Simulation summary

[r2SCAN+rVV10 with HSE06 band edges] Pmc21 AlGaN2(100) [wurtzite (11-20)] on Pnnm FeP2(010): valence band offset ΔE_v (positive if lower in FeP2) = -0.94 eV, conduction band offset ΔE_c (positive if lower in FeP2) = 1.83 eV
[r2SCAN+rVV10 with HSE06 band edges] KAgO (110)/AlInN2 (110) [wurtzite (10-10)] heterojunction: valence band offset ΔE_v (positive if lower in AlInN2) = -1.19 eV, conduction band offset ΔE_c (positive if lower in AlInN2) = -0.74 eV